## Al2O3/As-terminated In0.5Ga0.5As(001), As atom (bonded to 1 Ga at 2.45 Å, 1 Al at 2.66 Å and 1 In at 2.67 Å; 1.6 Å from the defect's centre; 0.7 Å into the In0.5Ga0.5As from the interface) at an As dangling bond (backed by one Al, one Ga and one In) with added F (charge -1; spin moment 1 μB; 0.3 Å into the In0.5Ga0.5As from the interface) in a stack
PBEsol ΔSCF on HSE06 geometries results
remark: atoms' shifts narrowly missed their lab check; one small model of the interface; the alloy is an ordered stand-in; the mean of any spin-split line; the passivant doesn't stay bonded at the defect; the defect has rebonded away from its first site
As 3d XPS peak shift towards higher binding energy from the mean peak position inside defect-free In0.5Ga0.5As: -0.68 eV

## hydroxylated w-ZnO(10-10), 3.0 OH_t + 3.0 OH_b + 3.0 H2O per nm², O atom (in CHO2; bonded to C, and to Zn of the surface) of reacted HCOOH (split into CHO2 (on Zn) and H (on O)), adsorbed at an areal density of 0.75/nm²
r²SCAN+rVV10 results
remark: other products may be lower
O–C bond length: 1.26 angstrom
interatomic distance of the O-Zn bond (adsorbate to substrate): 2.24 angstrom
height h above the top non-H atom of the adsorbate-free slab: 0.2 angstrom

## the reaction Mo((CH3)3CN)2(N(CH3)2)2* → Mo((CH3)3CN)2(CH3NCH2)(N(CH3)2)* + H* on Mo(110) precovered with 9.1 CO per nm², 1.75 nm² cell
r²SCAN+rVV10//rev-vdW-DF2 results
remark: the same calculation in rev-vdW-DF2 missed its lab check on clean surfaces' barriers; any barrier to entering the layer is left out
Ea,app (from the gas-phase reactant): -0.91 eV

## C_1 on Fe(100)
r²SCAN+rVV10 results
remark: this method missed its lab check on barriers
adatom migration barrier for hopping in the most favorable direction: 1.329 eV

## NH2- and NH-covered beta-phase Si3N4(0001) (6.0 and 6.0 per nm², respectively), C atom (in C6H18HfN3; bonded to 3 H and N; one of 2 alike) of the adsorbed product of the step N-Hf(NEtMe)3* + NH3 → N-Hf(NH2)(NEtMe)2* + HNEtMe (earlier: Hf(NEtMe)4 binds at N-H and loses NEtMe as HNEtMe), adsorbed at an areal density of 0.67/nm²
r²SCAN ΔSCF on r²SCAN+rVV10 geometries results
remark: not checked against measurements; the product may have lower forms
C 1s binding-energy shift relative to gas-phase Hf(NEtMe)4 (C bonded to 3 H and N), averaged over 4 atoms of this kind: -1.59 eV
initial-state effect on the C 1s CLBE shift, referenced to C bonded to 3 H and N in Hf(NEtMe)4 vapor, mean over 4 such atoms: -0.92 eV
final-state (screening) contribution to the C 1s core-level shift relative to C bonded to 3 H and N in gaseous Hf(NEtMe)4, a mean over 4 such atoms: -0.67 eV

## vacancy-compensated Lu-doped HfO2 (monoclinic, P21/c) with 6.25% Lu on cation sites and 1.56% vacancies on O sites, film constrained in plane to the (111) net of the polar phase, biaxially strained by -2%, own lowest-energy orientation, alloy modeled by one Hf30Lu2O63 SQS
HSE06 on r²SCAN+rVV10 geometries results
remark: not checked against measurements; the monoclinic phase is strongly distorted
highest occupied state relative to that of the polar Pca2_1 film (anion alignment): -0.04 eV
conduction band minimum relative to that of the polar Pca21 film (aligned at the anions): 0.37 eV

## amorphous GaZnO_x (Ga/Zn = 1/1), Ga atom (bonded to 4 O; 3.37 Å from the defect) at interstitial H (charge -1; as H on metal; nearest metals Zn at 1.7 Å, Zn at 1.7 Å, Zn at 3.2 Å, Ga at 3.3 Å and Ga at 3.3 Å)
HSE06 on r²SCAN geometries results
remark: such values missed their lab check; a learned potential made the glass; usually not the lowest form at this charge
nuclear quadrupole coupling constant C_Q of ⁷¹Ga: 17.7 MHz

## rutile stannic oxide, Fe_i, defect conc. 1E20/cm3, q = +2, 4 unpaired e⁻, excl. free-carrier scattering
PBEsol (partly with r²SCAN force constants) + T-matrix and Boltzmann transport results
remark: the same calculation in r2SCAN missed its lab check on dopants that give free carriers; the defect's scattering is probably a little low; leaves out scattering by the defect's spin or reorientation
lattice thermal conductivity perpendicular to the c axis at 300 K: 20.9 W m-1 K-1
c-axis lattice thermal conductivity κL at 300 K: 33.1 W m-1 K-1

## the reaction BH3* → BH2* + H* on Ir(111) precovered with 1.9 acac per nm², 1.61 nm² cell, acac: acetylacetonate
r²SCAN+rVV10//rev-vdW-DF2 results
remark: the same calculation in rev-vdW-DF2 missed its lab check on clean surfaces' barriers; the saddle is mainly another motion than the bond's breaking; further bonds break past the saddle
forward activation barrier from the adsorbed reactant: 0.09 eV
Ea of the reverse step, with the products adsorbed apart as the reference: 0.09 eV

## diamond cubic Si [Fd-3m], Sn on Si's site next to interstitial Ni, charge +1, spin 1/2, about Cs symmetry
PBEsol on HSE06 geometries results
remark: sensitive to the k-mesh
total spin population on the Ni atoms: 0.09 electrons
total spin population on the Si atoms: 0.86 electrons
total spin population on the Sn atoms: 0.05 electrons

## Si-O bond-breaking step in wet etching of SiO2 (modeled by the Si(OSiH3)(OH)2-OSiH3 cluster) by liquid water, no further explicit solvent waters, etchant at 1 M, associative pathway
ωB97M-V/SMD//B3LYP-D4 results
remark: this method missed its lab check
relative electronic energy of the pre-reactive complex (separated reactants set to zero): -21.4 kJ/mol
ΔE_elec of TS1 (Si-O formation) vs. separated reactants: 57.3 kJ/mol
electronic energy ΔE of the addition intermediate referenced to the free reactants: 50.0 kJ/mol
electronic energy ΔEel of the second TS (H transfer with rupture of the Si–O bond) referenced to the infinitely separated reactants: 108.7 kJ/mol
electronic energy of the post-reaction complex with respect to the separated reactants: -3.7 kJ/mol

## Al diffusion along the coincidence interface of Ru(0001) with O-terminated α-quartz SiO2(0001), domain-matched at 13:4 surface unit cells, 13.9° twist, SiO2 carrying strains of -0.9% and -0.9%
DFT-r2SCAN results
remark: this method missed its lab check; an idealized interface; may depend on the cell's width
barrier to aluminum migration by an interstitial or interstitialcy mechanism along [2-1-10]: 2.11 eV
barrier to aluminum migration by an interstitial or interstitialcy mechanism along [01-10]: 2.11 eV

## wurtzite aluminium nitride, W_Al, charge 0, spin 3/2, about Cs symmetry, nucleus: Al with 4 N at 1.87 to 1.90 Å, 3.18 Å from the atom with the most spin, mean of 2 alike
PBEsol on HSE06 geometries results
remark: the ground state is unsure; the isotropic part lacks core polarization
a_iso(²⁷Al): 14.8 MHz
axial part b of the aluminum-27 hyperfine interaction (A∥ = A_iso + 2b): 0.91 MHz

## Al3Ru2 [I4/mmm], bound Ar–vacancy pair, with the vacancy on the Ru site,, 9 Al and 5 Ru around the argon atom
DFT-r2SCAN results
remark: not checked against measurements; the small cell strains the interstitial, raising its energy
interstitial Ar–vacancy binding energy without zero-point correction (positive = attractive): 4.98 eV
vacancy trapping energy of interstitial argon with zero-point correction (positive when trapping is favorable): 4.99 eV

## bare InAs(110), etch step *AsH + HF(g) → F (on 1 In) + *AsH-H (HF splitting its H-F bond; once the site has reacted with 1 HF), 1.57 nm² cell
HSE06-D3(BJ)//r²SCAN+rVV10 results
remark: not checked against measurements; a higher saddle may lie on the way; the product is barely a minimum; the saddle covers only a later part of the step; the saddle covers only part of the step
reverse activation energy: 0.05 eV

## bixbyite indium sesquioxide [Ia-3], Zr_In-F_i complex, q = 0, 6-fold coordinated In site, host In–O bond lengths 2.13–2.23 Å
DFT-r2SCAN results
O Bader charge (mean of 2 atoms, 3.2 Å from defect centre): -1.29 e
O Bader charge (mean of 2 atoms, 3.4 Å from defect centre): -1.27 e
O Bader charge (mean of 2 atoms, 3.6 Å from defect centre): -1.28 e
Bader charge of one In atom 3.9 Å from the defect center: 1.95 e
Bader charge of one In atom 4.2 Å from the defect center: 1.93 e
Bader charge of one In atom 5.3 Å from the defect center: 1.94 e

## amorphous Ga2O3, O atom (bonded to 3 Ga; 2.92 Å from the defect) at interstitial H (charge +1; as a hydroxyl; nearest metals Ga at 2.4 Å, Ga at 2.4 Å, Ga at 2.6 Å, Ga at 2.7 Å and Ga at 3.4 Å)
HSE06 on r²SCAN geometries results
remark: such values missed their lab check; a learned potential made the glass
C_Q (e²qQ/h) of ¹⁷O: 5.77 MHz

## rhenium [P63/mmc], free-standing wire, 0.65 nm across and running along [0001],, 10 atoms per unit cell
PBEsol on rescaled r²SCAN geometries results
remark: not checked against measurements
energy per atom relative to the bulk crystal at 0 K: 2.063 eV atom⁻¹
excess energy normalized by the nominal surface area at 0 K: 3.66 J/m²

## gas-phase dissociative electron attachment e⁻ + MgCl(NEt2) → MgCl⁻ + NEt2
CCSD(T)//ωB97X-D3(BJ) results
remark: not checked against measurements
Eth (thermochemical, 0 K): 1.54 eV

## rock-salt magnesia, O_i, N↑ − N↓ equivalent to 1 μB at q = +1 and 0 μB at q = 0
HISS results
remark: the carrier changes its orbital on the way; from an extrapolated curve; such barriers missed their lab check, and real ones can be far lower
Eb,p (classical, CC diagram, q = 0 before capture): 0.05 eV

## perovskite BaZrO3:Zn (1 Zn_Ba per 8 f.u.), sp. gr. P1, zero external stress
DD-PBE0 on r²SCAN+rVV10 geometries results
remark: not checked against measurements
calculated electronic band gap: 5.24 eV

## N on O's site with added F near the interface of amorphous HfO2 on amorphous In2O3, 5.5 Å into the amorphous In2O3 from interface 1
HISS results
remark: one site in one model; a metastable level in HSE06; includes a wider rearrangement of the stack; an unsure charge correction; its depth differs with its charge; the same calculation in HSE06 missed its lab check
(+5/+4) charge transition level above the VBM of amorphous In2O3: 1.53 eV

## rutile GeO2 [P42/mnm], Al on Ge's site next to Si on Ge's site, charge 0, spin 1/2, about Cs symmetry, nucleus: Ge with 6 O at 1.83 to 2.02 Å, 2.02 Å from the atom with the most spin
r²SCAN on HSE06 geometries results
remark: the isotropic part lacks core polarization
a_iso(⁷³Ge): 6.96 MHz
anisotropic ⁷³Ge hyperfine coupling constant b (A∥ = a + 2b): 0.26 MHz

## polar Pca2_1 Hf0.5Zr0.5O2(001) slab between two RuAl(110) electrodes held at the same potential, 8 cation planes thick, ordered alloy, CsCl-type RuAl strained to fit the film, abrupt single-domain model, polarization counted from cubic fluorite, with 1/2 O added for each outermost cation at its top interface, polarized away from the top interface, at the interface that the polarization points toward
r²SCAN+rVV10 results
remark: not checked against measurements; the film reconstructed here
interfacial Zr–Ru contact density (Zr in the film, Ru in the electrode): 8.8 per nm²
shortest Zr(film)–Ru(electrode) distance: 2.46 angstrom
mean contact distance between the film's zirconium and the electrode's ruthenium atoms: 3.14 angstrom
interfacial Hf–Ru contact density (Hf in the film, Ru in the electrode): 7.6 per nm²
shortest Hf(film)–Ru(electrode) distance: 2.59 angstrom
mean contact distance between the film's hafnium and the electrode's ruthenium atoms: 3.10 angstrom

## Al2O3/Si(001) interface, Si dangling bond (backed by two Si and one O) with P in place of the Si (charge -2; 0.5 Å into the Si from the interface; nearest its centre are P at 0.0 Å, Si at 2.2 Å and Si at 2.2 Å) in a stack
PBEsol on HSE06 geometries results
remark: atoms' shifts narrowly missed their lab check; one small model of the interface; includes a wider rearrangement of the stack; the defect has rebonded away from its first site
defect-induced initial-state Si 2p CLS of a single atom at 3.9 Å from the centre of the defect: -0.33 eV
defect-induced initial-state Si 2p CLS of a single atom at 4.0 Å from the centre of the defect: -0.33 eV

## CuAu-I ordered As2GaIn [P-4m2], Br diffusing interstitially, an ordered alloy, path: the lowest for long-range travel within one plane, charge +1
DFT-PBEsol results
remark: a rival form or path lies close; not checked against measurements
migration volume ΔVm = ∂Em/∂P: 1.8 Å³
biaxial strain sensitivity of the activation energy for migration, (001) plane, tension positive: -61 meV/%
smallest (signed) strain coefficient of the migration barrier over all orientations, uniaxial tension along tetragonal [100]: -98 meV/%
upper limit over orientations of the change in hopping barrier per unit tensile strain, uniaxially stressed along [100] of the tetragonal cell: 42 meV/%

## C on Si's site with added H near the interface of nitrided SiO2 on 4H-SiC(11-20), Δz = 6.8 Å into 4H-SiC from interface 1
HISS results
remark: one site in one model; shallow levels aren't counted; the passivant doesn't stay bonded at the defect
stable charge state at the VBM of 4H-SiC: 1 e
thermodynamically stable charge state with the Fermi level at the 4H-SiC CBM: -1 e

## Al(111) (clean surface), ordered monolayer of the thiol C4H10S (R-SH → RS* + ½ H2, R = butyl), surface density 4.15 molecules per nm², 2 in each cell
BEEF-vdW on rev-vdW-DF2 geometries results
remark: not checked against measurements
work function of the bare surface: 4.27 eV

## alpha-cobalt metal, W_Co-Vac_Co complex, ground-state configuration along the migration path
DFT-PBEsol results
site-projected magnetic moment at the solute, μ_solute: -0.5 Bohr magnetons
defect-induced change in total magnetic moment: -7.2 Bohr magnetons

## layered hexagonal (held flat) GaN with Mg on 8.33% of the cation sites and Si on 8.33% of the cation sites, clamped to the wurtzite phase's (0001) plane at +2% biaxial strain, one quasi-random Ga40Mg4Si4N48 cell
DFT (LDA) results
remark: the same calculation in HSE06 missed its lab check
calculated electronic band gap (counting any defect levels): 1.83 eV

## aqueous cleavage of the Si-N bond of SiCl(OH)2-NHSiH3 (a cluster model of nitride with leftover Cl) by OH⁻ with N(CH3)4⁺, 1 M pre-complexed etchant, +3 explicit H2O, associative route
B3LYP-D4/C-PCM results
remark: this method missed its lab check; ωB97M-V's Si-N barriers are far below those from measured etch rates
rise in G at 25 °C evaluated between the same two points as the ωB97M-V barrier: 61.2 kJ/mol

## ferroelectric orthorhombic hafnium dioxide, Sc_Hf-Ta_Hf complex, charge -1, spin 1/2, about C1 symmetry, nucleus: Hf with 7 O at 2.04 to 2.25 Å, 3.51 Å from the atom with the most spin
DFT-HSE06 results
remark: hardly checked against measurements for such a metal; the electron may be partly the host's own; the isotropic part lacks core polarization
isotropic hyperfine coupling constant of ¹⁷⁷Hf: 9.26 MHz
axial part (A∥ − A_iso)/2 of the ¹⁷⁷Hf hyperfine tensor: -0.29 MHz